DFT results

ordered Zr0.25Ti0.75N(100) (space group I4/mmm), film 4.3 angstroms in thickness
functional: HSE06
remark: doubtful: it includes the strain energy of another functional's geometry
surface formation energy: 1.43 J/m2

SrGa2Se2Te2 (space group Cccm), I substituting for Se, site fraction 1/8
functional: r2SCAN
ΔE_sub: 1.11 eV

TiVMoCo (space group F-43m), neutral Ti vacancy, 32-atom cell, from the pure elements
functional: PBEsol
ΔEf: 3.46 eV

Fe2Pd8Ag (space group C2/m), (100) surface, 6.6 Å film
functional: PBEsol+DMFT
computed band-gap energy: 0.00 eV